At the DD-PBE0 on HSE06 geometries level, an interstitial Al atom in diamond cubic Si (charge +2, spin 1/2, about Td symmetry, nucleus: Si with 4 Si at 2.35 to 2.36 Å, 9.73 Å from the atom with the most spin, mean of 12 alike) (remark: the isotropic part lacks core polarization) shows an isotropic ²⁹Si hyperfine coupling a of -2.47 MHz and an axial ²⁹Si hyperfine coupling b (A∥ = a + 2b) of -0.29 MHz.
At the HSE06 level, F on C's site in 4H-SiC (space group P63mc) (4H polytype, charge +2, spin 1/2, on the quasi-cubic site of C, about Cs symmetry, nucleus: Si with 3 C at 1.82 to 1.85 Å and 1 F at 1.87 Å, 3.52 Å from the atom with the most spin) (remark: this charge is never the stable one; the isotropic part lacks core polarization) shows an isotropic ²⁹Si hyperfine coupling a of -15.0 MHz and an axial ²⁹Si hyperfine coupling b (A∥ = a + 2b) of -5.81 MHz.
According to r2SCAN on HSE06 geometries, a P dopant on an O site in low quartz (SiO2) (charge +1, spin 1, about C1 symmetry, nucleus: Si with 3 O at 1.58 to 1.60 Å and 1 P at 2.21 Å, 2.21 Å from the atom with the most spin) (remark: the ground state is unsure; the isotropic part lacks core polarization) has an isotropic ²⁹Si hyperfine coupling a of -2.99 MHz and an axial ²⁹Si hyperfine coupling b (A∥ = a + 2b) of -1.70 MHz.
At the DD-PBE0 on HSE06 geometries level, the N self-interstitial in beta-Si3N4 (space group P63/m, No. 176) (charge +2, spin 1/2, about Cs symmetry, nucleus: Si with 4 N at 1.67 to 1.74 Å, 1.74 Å from the atom with the most spin) (remark: the isotropic part lacks core polarization) shows an isotropic ²⁹Si hyperfine coupling a of 5.23 MHz and an axial ²⁹Si hyperfine coupling b (A∥ = a + 2b) of -0.86 MHz.